defect chalcopyrite HgAl2Se4 in I-4; LDA; stiffness matrix element C33: 59.22 GPa; stiffness matrix element C44: 32.12 GPa; Poisson's ratio (Hill): 0.275; polycrystalline longitudinal sound velocity: 3.552 km s⁻¹; speed of sound (shear waves, polycrystal): 1.981 km s⁻¹; Θ_D (elastic): 226.2 K